Calculated properties

According to r2SCAN+rVV10, a C dopant on a Mg site (C_{Mg}) in ordered Mg0.75Cd0.25Te (space group P-43m) (chemically ordered alloy) has a distance from the C atom to its nearest neighbour, Te (charge +2) of 2.26 Å, a displacement of the C atom from the lattice site (charge +2) of 0.05 Å, a distance from the C atom to its nearest neighbour, Te (charge 0) of 2.44 Å, a displacement of the C atom from the lattice site (charge 0) of 0.01 Å, a distance from the C atom to its nearest neighbour, Te (charge -1) of 2.16 Å and a displacement of the C atom from the lattice site (charge -1) of 1.98 Å.
At the rev-vdW-DF2 level, an ordered monolayer of the thiol C2H6S (R-SH → RS* + H*, R = ethyl, H* on a surface anion) on bare AlN(10-10) (3.24 molecules per nm², 1 per cell) (remark: not checked against measurements) shows a reaction energy per molecule (from the uncoated surface and the gas, negative if favourable) of -3.14 eV and a reaction energy per area (from the uncoated surface and the gas, negative if favourable) of -10.2 eV/nm².
At the rev-vdW-DF2 level, HCOOH adsorbed on Mo(321) with an F precoverage of 10.8 nm⁻² (in-plane cell area 1.11 nm²) shows a net Bader charge on the adsorbate of 0.05 e, a work function change on adsorption of -0.69 eV and a highest harmonic wavenumber of the adsorbate of 3119 cm-1.
At the DFT (LDA) level, rutile-type TiO2 with 1 W on the Ti sublattice and 2 N on the O sublattice per 16-formula-unit cell (most favourable arrangement found, vanishing stress tensor, Fmm2, reference rutile axes a ≤ b, single domain at 0 K, mechanically clamped) (remark: the same calculation in r2SCAN+rVV10 missed its lab check; functionals disagree over twofold along one direction; the cell is polar, so this may be a frozen ferroelectric's response; undoped rutile TiO2 comes out much too soft) shows a mean static permittivity of 254, a static permittivity along a of 236, a static permittivity along b of 236 and a static permittivity along c of 290.
At the HSE06//r2SCAN+rVV10 level, the removal of one surface atom as NH3(g) on GaN(10-10), with one OH on each top Ga and one H on each top N, after adsorbing 6.1 HF per nm² (0.99 nm² cell) (remark: not checked against measurements; a rebuilt layer, which a real surface needn't reach; an upper bound) shows a removal energy (at the easiest site found, with any ligands taken from the surface) of 1.01 eV.
According to LAK on r2SCAN geometries, an In atom (bonded to 5 O; 3.86 Å from the defect) at an O vacancy holding one H (charge -1; as H on metal; the missing O was bonded to 2 Ga and 1 Zn; nearest metals Ga at 1.6 Å, Zn at 1.7 Å, Ga at 1.9 Å, Ga at 2.9 Å and Zn at 3.4 Å) in non-crystalline In–Ga–Zn oxide with [In]:[Ga]:[Zn] = 1:3:2 (remark: such values missed their lab check, which had only other elements; a learned potential made the glass; it may ionize in a larger cell; metals trap two of the electrons, and in HSE06 such forms are almost never as stable as charge +1) has a quadrupole coupling C_Q of ¹¹⁵In of 267 MHz.
According to HISS, a defect pair of Ge on a lattice site and Pt on a lattice site (Ge_{Si}–Pt_{Si}) in diamond cubic silicon (space group Fd-3m) (spin-polarized, total moment 0 μB at charge state 0 and 1 μB at charge state -1) (remark: the spin is unsure; the pair isn't bound at some charges; such values missed their lab check) has a relaxation energy (charge 0, from the geometry of charge -1) of 0.15 eV, a Huang Rhys factor (charge 0, from the geometry of charge -1) of 10, an effective phonon energy (charge 0, along the 0/-1 configuration coordinate) of 15 meV, a relaxation energy (charge -1, from the geometry of charge 0) of 0.15 eV, a Huang Rhys factor (charge -1, from the geometry of charge 0) of 13 and an effective phonon energy (charge -1, along the 0/-1 configuration coordinate) of 12 meV.
At the DFT-HSE06 level, vacant Ga site near the interface of pseudomorphic Al0.25Ga0.75N on GaN(0001) (Ga-polar (0001) GaN/Al0.25Ga0.75N interface 1, 1.6 Å into the Al0.25Ga0.75N, site with 4 N bonds) (remark: one site in one model; this method missed its lab check) shows an isotropic N-14 hyperfine coupling of the atom with the most spin (charge state -1) of 18.9 MHz.
According to PW6B95-D3(BJ)//ωB97X-D3(BJ), the gas-phase protolysis MoCp2Cl2 + HI → MoCp2ClI + HCl (remark: the same calculation in ωB97M-V missed its lab check on activation energies; spin-contaminated) has an activation enthalpy at 298 K (from separated reactants, singlet path) of 68.0 kJ/mol.
At the G0W0@ωB97X-D3(BJ)//ωB97X-D3(BJ) level, gaseous ZrF(OH) (name: fluoro(hydroxo)zirconium) (remark: not checked against measurements; a ground state's spin is unsure) shows a binding energy of occupied level 1 (counted from the highest, with levels of like energy grouped) of 6.9 eV, a binding energy of occupied level 2 (counted from the highest, with levels of like energy grouped) of 7.2 eV, a binding energy of occupied level 3 (counted from the highest, with levels of like energy grouped) of 12.2 eV, a binding energy of occupied level 4 (counted from the highest, with levels of like energy grouped) of 14.1 eV, a binding energy of occupied level 5 (counted from the highest, with levels of like energy grouped) of 14.4 eV and a binding energy of occupied level 6 (counted from the highest, with levels of like energy grouped) of 17.0 eV.
At the PBEsol ΔSCF on r2SCAN+rVV10 geometries level, a C atom (in C8H17N2Ni; bonded to 3 H and C; 3.1 Å above the adsorbate-free surface's top heavy atom; one of 4 alike) of the adsorbed product of the step O-H* + Ni(iPr-amd)2 → O-Ni(iPr-amd)* + HiPr-amd (iPr-amd = N,N'-diisopropylacetamidinato) on α-cristobalite SiO2(101) surface with 4.9 single silanol groups per nm² (θ = 0.61 nm⁻²) (remark: not checked against measurements; the product may have lower forms) shows a core-level C 1s binding-energy shift (relative to C bonded to 4 H in gaseous CH4) of -0.13 eV.
At the DD-PBE0 on HSE06 geometries level, a Rh dopant on a Sn site (Rh_{Sn}) in rutile tin dioxide (space group P42/mnm) (charge +1, spin 1, about D2h symmetry, nucleus: Sn with 6 O at 2.05 to 2.13 Å, 3.73 Å from the atom with the most spin, mean of 4 alike) shows a net spin on the atom (in its Voronoi cell) of -0.001 electrons.
At the DFT-r2SCAN level, a Re dopant on a Ga site (Re_{Ga}) in corundum-type gallium oxide shows a distance from the Re atom to its nearest neighbour, O (charge +1) of 2.00 Å and a displacement of the Re atom from the lattice site (charge +1) of 0.09 Å.
According to rev-vdW-DF2, cyclo[CH(SiH3)CHCHCHCH]* dissociating to (Cp)* + SiH3* on the nickel/silicon-terminated NiSi(010) surface (axes b < a < c) has a Si-C distance in the transition state (breaking bond) of 2.73 Å, a magnitude of the transition state's imaginary frequency (rigid slab) of 251 cm-1, a net Bader charge on the adsorbate in the transition state of -1.14 e and a zero-point correction to the forward barrier of -0.10 eV.
According to RPBE//rev-vdW-DF2, SiH3Cl* → SiH2Cl* + H* on Mo-precovered, Si-terminated tetragonal MoSi2(112) (19.4 Mo/nm²) (in-plane cell area 1.24 nm²) (remark: the path may rise further; only an estimate, as no saddle converged) has an energy of the transition state relative to the gas-phase reactant of -0.06 eV.
According to binary-encounter-Bethe (BEB) theory on Hartree-Fock orbitals with an ωB97M-V threshold, gaseous Al(NMe2) (name: (dimethylamido)aluminium) (remark: this method missed its lab check) has a peak total electron-impact ionization cross section of 11.3 Å².
According to TASK on r2SCAN geometries, Zn-substituted InAlP2 (P-4m2, 6.25% of In atoms replaced, dopant density 6.8×10²⁰ cm⁻³) (ordered-alloy model without spin-orbit coupling, periodic arrangement of neutral dopant atoms, undoped bulk r2SCAN cell dimensions) (remark: not checked against measurements) has a Fermi level below the valence band edge of 0.208 eV and a Fermi level below the conduction band edge of 2.771 eV.
According to rev-vdW-DF2, the AlH(CH3)2/IrAl(110) adsorption system (Al/Ir-terminated, 2.9 CH2CHCH2/nm² preadsorbed) (in-plane cell area 1.02 nm²) (remark: this method missed its lab check on clean surfaces) has an adsorption energy (negative if bound) of -2.85 eV.
At the DFT-PBEsol level, Pt_{i} diffusion in c-boron nitride (path: the lowest for long-range travel, charge 0) (remark: not checked against measurements) shows a migration barrier of 3.86 eV, a migration volume (positive if pressure raises the barrier) of -1.2 Å³, a slope of the migration barrier with tensile biaxial strain in the (001) plane (minimum over orientations) of -12 meV/%, a slope of the migration barrier with tensile biaxial strain in the (001) plane (maximum over orientations) of 105 meV/%, a slope of the migration barrier with tensile strain under uniaxial stress along [110] (minimum over orientations) of -19 meV/% and a slope of the migration barrier with tensile strain under uniaxial stress along [110] (maximum over orientations) of 60 meV/%.
According to DFT-r2SCAN, an H atom (neighbours Zn at 1.66 Å (which has 3 O), In at 1.86 Å (5 O), Zn at 2.08 Å (3 O); nearest O at 2.43 and 2.50 Å) at an O vacancy holding two H (charge 0; as two H on metals; the missing O was bonded to 4 Zn; nearest metals Zn at 1.9 Å, Zn at 1.9 Å, Zn at 1.9 Å, Zn at 2.2 Å and Ga at 3.5 Å) in amorphous In-Ga-Zn oxide (In:Ga:Zn = 5:1:6) (remark: such values missed their lab check, which had only other elements; a learned potential made the glass) has a quadrupole coupling C_Q of ²H of 0.073 MHz and a field-gradient asymmetry η of 0.24.
According to DFT-r2SCAN, Co_i in amorphous Ga2O3 (net charge +3, mean of per-cell minimum-energy sites) (remark: this method missed its lab check; a learned potential made the glass) has a distance from Co to its nearest atom of 1.77 Å.
According to r2SCAN+rVV10, ZnEt2 adsorbed on hydroxylated monoclinic ZrO2(001), with 7.5 bridging OH per nm² (molecularly adsorbed at 0.93 per nm²) has a net Bader charge on the adsorbate of -0.02 e and a vacuum level shift on adsorption of 0.12 eV.
At the DFT-r2SCAN level, substitutional Mg on the Pd site in amorphous Pd80Si20 (average over sites) (remark: not checked against measurements; a learned potential made the glass; some hops differ from the host atom's; only 2 sites gave a value; sites were chosen for an easy hop of the host's atom) shows a binding energy to a neighbouring Pd vacancy (positive if they attract) of 0.10 eV.
At the DFT-r2SCAN level, an In atom (bonded to 6 O; to 5 O without the defect; 3.63 Å from the defect) at an O vacancy (charge +2; the missing O was bonded to 4 In; nearest metals In at 2.2 Å, In at 2.3 Å, In at 2.3 Å, In at 2.5 Å and In at 3.6 Å) in non-crystalline In-Ga oxide of metal composition In:Ga = 2:1 (remark: such values missed their lab check, which had only other elements; a learned potential made the glass) shows a quadrupole coupling C_Q of ¹¹⁵In of 211 MHz and a field-gradient asymmetry η of 0.42.
At the r2SCAN+rVV10 level, wurtzite ZnO with Na on 16.7% of the cation sites and Y on 16.7% of the cation sites (stress-free, one quasi-random Zn32Na8Y8O48 cell, uniform polarization reversal through the layered hexagonal structure) shows a volume per cation site (at the transition state) of 24.85 Å³, a c/a ratio (at the transition state) of 1.304 and a calculated band gap (at the transition state) of 1.8 eV.
According to PBEsol on HSE06 geometries, a defect pair of a Ba dopant on a Hf site and a F dopant on an O site (Ba_{Hf}–F_{O}) in monoclinic hafnium oxide (space group P21/c) (charge 0, spin 1/2, on the O site with 3 Hf at a mean 2.08 Å, about C1 symmetry, nucleus: F with 2 Hf at 2.06 to 2.19 Å and 1 Ba at 2.40 Å, part of the defect, 4.95 Å from the atom with the most spin) (remark: this charge is never the stable one; in a test radical the isotropic part was over 25% off the all-electron value) has an isotropic ¹⁹F hyperfine coupling a of 0.08 MHz and an axial ¹⁹F hyperfine coupling b (A∥ = a + 2b) of 1.07 MHz.
According to r2SCAN on r2SCAN+rVV10 geometries, a surface O atom (bonded to 2 Al; accepting an H bond from N; 2.3 Å below the adsorbate-free surface's top heavy atom) beside reacted Zr(NEtMe)4 (turned into C12H33N4Zr (with H from the slab, on O)) on amorphous Al2O3 surface with OH at an areal density of 7.2 nm⁻² (θ = 0.45 nm⁻²) (remark: one small patch, and a learned potential made the glass; the surface is metastable, as it has a lower form; other products may be lower) has a Bader charge of O (ground state) of -1.62 e and a Bader charge of O (with the core hole, counting its charge) of -0.91 e.
At the DFT-r2SCAN level, cleavage fracture on a (100) plane decorated with Mo_Ti substitutional defects in titanium nitride (space group Fm-3m) (Mo sheet, 2.79 per nm² or 1 per 4 primitive cells of the plane, charge-balanced cell, separation between atomic planes 2.12 Å apart, outermost atoms Ti and N on either side) (remark: not checked against measurements) shows a change in the rigid work of separation per Mo atom (from the pure crystal's) of 0.14 eV, a peak traction (in rigid separation) of 33.2 GPa and a relative change in the peak traction (from the pure crystal's) of 3.7 %.
According to RPBE//rev-vdW-DF2, the reaction Pt(MeCp)(CH3)2* → Pt(MeCp)(CH3)* + CH3* on Si-terminated PtSi(011) (axes b < a < c) has an activation barrier from the adsorbed reactant of 0.60 eV.
According to HSE06-D3(BJ)//r2SCAN+rVV10 with a ωB97M-V cluster correction, the etch step (*Ge)GeF3 + *Ge-F → *Ge + *Ge + GeF4(g) (GeF4 leaving, with a neighbour's F; once the site has reacted with 2 F2) on (110)-oriented germanium in which every top surface atom carries one F atom (simulation cell of 1.36 nm²) (remark: r2SCAN+rVV10 missed its lab check on desorption; a better way to the gas may need less; may include the relief of strain in an etched pit; other bonds change too) has a desorption energy of the gaseous product of -0.18 eV.
At the r2SCAN ΔSCF on r2SCAN+rVV10 geometries level, an O atom (bonded to Si of the surface; accepting 2 H bonds from N) of reacted O2 (split into O (on Si) and H2NO (with NH2 from the slab, with no bond to the surface)) on β-Si3N4(10-10) (4.5 NH2/nm², 4.5 NH/nm²) (θ = 0.76 nm⁻²) (remark: not checked against measurements; other products may be lower) shows an initial-state part of the O 1s shift (relative to O bonded to 2 H in gaseous H2O) of -1.63 eV.
According to DFT (LDA), wurtzite Al0.67Sc0.33N with Mg on 4.17% of the cation sites and Hf on 4.17% of the cation sites (stress-free, one quasi-random Al28Sc16Hf2Mg2N48 cell, uniform polarization reversal through the layered hexagonal structure) (remark: the same calculation in r2SCAN+rVV10 missed its lab check; probably an upper bound; real films switch at far lower fields) has an intrinsic coercive field from the path's steepest slope (forward) of 5.0 MV/cm and an intrinsic coercive field from the path's steepest slope (backward) of 3.6 MV/cm.